1. w-AlN:Gd with Gd at 16.7% of cation sites, (0001) film, +3% biaxial strain, one Al₄₀Gd₈N₄₈ SQS: r2SCAN+rVV10 crystal volume per cation-sublattice site 23.86 Å³, axial ratio 1.500, mean internal coordinate u 0.3959, mean of the two in-plane normal stresses (positive in tension) 9.8 GPa
2. reaction 13 NiSi(s) + Ni(CH2CHCH2)2(g) → 7 Ni2Si(s) + 6 SiC(s) + 5 H2(g): optB88-vdW//rev-vdW-DF2 (remark: this method missed its lab check, putting depositions too far uphill) reaction energy (electronic) -3.31 eV, Gibbs free energy of reaction at 200 °C and 1 bar partial pressure of each gas -6.09 eV, Gibbs free energy of reaction at 300 °C and 1 bar partial pressure of each gas -6.49 eV, Gibbs free energy of reaction at 400 °C and 1 bar partial pressure of each gas -6.87 eV